| compound | space group | case | method | remark | result |
|---|---|---|---|---|---|
| H-terminated Si(111) (one H per surface Si atom) | - | etch step (*Si)3Si• + HCl(g) → (*Si)3SiCl + H(g) (the dangling bond taking Cl from HCl), cell area 1.15 nm² | r²SCAN+rVV10 | - | out-of-plane dipole change per cell at the transition state (relative to the surface before reaction, positive outwards) -0.15 e Å; Hirshfeld charge at the saddle point on the Si atom taking part in the reaction 0.07 e; Hirshfeld charge at the saddle point on the Cl atom taking part in the reaction -0.08 e; Hirshfeld charge at the saddle point on the H atom taking part in the reaction -0.01 e; outward dipole difference per cell, μ_final − μ_initial, between the surfaces after and before the step, with any gaseous product desorbed -0.13 e Å |
| Ge | - | point defect Pd_i, in the lowest-energy configuration along its migration path | r2SCAN meta-GGA | this method missed its lab check | algebraically smallest eigenvalue of Pij, the elastic dipole tensor, in the 0 charge state (positive if the crystal expands) 5.6 eV; intermediate principal elastic dipole component, charge 0 (sign convention: positive = expansive) 7.4 eV; P1 in the 0 charge state (elastic dipole principal values ordered P1 ≥ P2 ≥ P3, positive for dilatation of the crystal) 7.4 eV |
| GaMe3 adsorbed on fluorinated β-Ga2O3(010), with 2.9 terminal F and 8.7 bridging F per nm² | - | coverage 0.73 per nm², reacted: split into GaC2H6 (on F) and CH3 (on Ga), 1 Ga-C bond opened | HSE06-D3//r²SCAN+rVV10 | not checked against measurements; the surface is metastable, as it has a lower form; other products may be lower | reactive adsorption energy E_ads vs. gas-phase adsorbate (more negative = stronger binding) -2.73 eV |
| gaseous Hf(SiH3)Cl3 | - | name: trichloro(silyl)hafnium | ωB97X-D3(BJ) | - | Hirshfeld charge q(Hf) 0.60 e; Hirshfeld charge of the silyl group -0.12 e; Hirshfeld charge per Cl atom -0.16 e |
| PtCd | P4/mmm | (111) top surface, current in that plane and perpendicular to [1-10], single crystal with fully diffuse surfaces | r²SCAN + a Boltzmann size-effect model | not checked against measurements; its bulk resistivity comes from a calculation that missed its lab check | resistivity at 295 K for a film thickness of 5 nm 10.5 μΩ cm; resistivity at 295 K for a film thickness of 10 nm 7.15 μΩ cm; resistivity at 295 K for a film thickness of 20 nm 5.25 μΩ cm |
| gas-phase reaction Co(acac)2 → Co(CH3C(O)CHCO)(acac) + CH3 | - | acac: acetylacetonate | PBE0-D3(BJ) | not checked against measurements; a ground state's spin is unsure | heat of reaction, ΔH, at 298 K 340.8 kJ mol⁻¹; reaction entropy change, ΔSr, at 298 K and 1 bar 171 J/(mol K) |
| β-Si3N4(0001) with 6.0 NH2 and 6.0 NH per nm², then modified (added HCl: 2.7 per nm²) | - | recoil ejection of NH4 from the surface, kick along the outward normal to the group NH4 as a whole, which has no covalent bonds to the surface and whose N lies 1.01 Å below the highest atom, 1.50 nm² cell at 0 K | r²SCAN molecular dynamics | not checked against measurements; it's an ion on the surface but leaves neutral, so this includes moving an electron; the threshold for a recoil of one of its atoms alone could be quite different | threshold recoil energy 5.81 eV; threshold recoil energy / frozen-atom removal energy 1.02 |
| clean InAs(110) | - | reaction Mg (adatom) + In (top layer) → Mg (top layer) + In (adatom) (an adatom's exchange into the top layer), 1.57 nm² cell | r²SCAN+rVV10 | - | zero-point correction to the activation barrier -0.01 eV; change in the calculated reaction energy on including ZPE 0.00 eV |
| the gas-phase dissociative electron attachment e⁻ + CoCl2(SMe2) → CoCl2⁻ + Me2S | - | - | PBE0-D3(BJ)//ωB97X-D3(BJ) | not checked against measurements | thermodynamic threshold (T = 0 K) -1.36 eV |
| OH-terminated amorphous SiO2 (4.1 OH nm⁻²) | - | reaction O-H* + Ru(PhEt)(Et-chd) → O-Ru(PhEt)(Et-chd·H)* (Ru(PhEt)(Et-chd) = (1-ethyl-1,4-cyclohexadiene)(ethylbenzene)ruthenium) at a full inhibitor layer of (dimethylamino)trimethylsilane (bound by SiMe3(NMe2) + H* → SiC3H9* + C2H7N; 2.8 per nm²), at a gas pressure of 10 Pa, in a 1.45 nm² simulation cell | transition-state theory on optB88-vdW//r²SCAN+rVV10 | not checked against measurements; a higher saddle may lie on the way; a spectator ligand has slipped on or left its metal; an unconfirmed saddle; one patch of a glass that a learned potential made; the slab has a lower form; with estimated vibrations | log kb (base 10, backward reaction, s⁻¹) at 250 °C 5.3 |
| amorphous Al2O3 with 7.2 OH per nm² | - | tetrakis(dimethylamido)hafnium adsorbed on a full inhibitor layer of acetic acid (bound by AcOH + OH* → C2H3O2* + H2O; 5.4 per nm²), less one molecule per cell,, 1.11 nm² cell | r²SCAN+rVV10 | not checked against measurements; one patch of a glass that a learned potential made; the reference layer relaxed to a lower form; the slab has a lower form | energy of molecular adsorption, with negative values meaning bound -1.06 eV |
| H3O⁺-assisted cleavage of the Si–N bond of SiF3-NHSiH3 (a Si3N4 model cluster) by H3PO4 in water | - | reactants plus 3 explicit H2O, preformed etchant complex conc. 1 M, associative mechanism | ωB97M-V/SMD//B3LYP-D4 | this method missed its lab check | electronic complexation energy (reactant complex minus separated reactants) -36.4 kJ mol⁻¹; ΔE_elec of TS1 (Si-O formation) vs. separated reactants -36.9 kJ mol⁻¹; electronic energy of the first intermediate (adduct) relative to the separated reactants -49.6 kJ mol⁻¹; electronic energy of TS2 (H transfer) relative to the separated reactants -32.9 kJ mol⁻¹; Eel(INT2, adduct) − Eel(separated reactants) -80.1 kJ mol⁻¹; electronic energy of the third transition state relative to the separated reactants (Si-O forms and H transfer) -64.6 kJ/mol |
| missing oxygen atom in amorphous In-Ga-Zn oxide with In, Ga and Zn in the atomic ratio 1:1:2 | - | 162-atom model no. 8, EF = E_CBM, chemical potential from ½O2 | DD-PBE0 | a learned potential made the glass; not checked against measurements | ΔEf of the most stable configuration among the sites, q = +2 3.35 eV; ΔEf of the most stable configuration among the sites, q = 0 2.53 eV |
| substitutional fluorine impurity (F_O) in an amorphous oxide of Ga and Zn in the atomic ratio 1:1 | - | O site, d(Ga–O) = 1.83, 1.88 Å and d(Zn–O) = 1.99 Å in the defect-free cell | HSE06 (relaxed in HSE06) | a learned potential made the glass; not checked against measurements; one site in one model; includes a lasting rearrangement of the glass | trap depth Ec − Et (+/−) 0.17 eV |
| 2H-MoTe2 | P63/mmc | Sb on Mo's site | DD-RSH-CAM | - | nearest-neighbor Sb-Te distance (charge state +1) 2.80 Å; Sb displacement from the ideal lattice site, charge state +1 0.82 Å; nearest-neighbor Sb-Te distance (charge state 0) 2.79 Å; Sb displacement from the ideal lattice site, charge state 0 0.79 Å; nearest-neighbor Sb-Te distance (charge state -1) 2.83 Å; Sb displacement from the ideal lattice site, charge state -1 0.50 Å |
| rutile GeO2 | P42/mnm, #136 | point defect V_Ge, charge -3, spin 1/2, about C1 symmetry, nucleus: O with 2 Ge at 1.77 to 1.78 Å, 2.79 Å from the atom with the most spin | DD-PBE0 on HSE06 geometries | the sign means little, as η is near 1 | oxygen-17 quadrupole coupling constant (QCC) -6.96 MHz |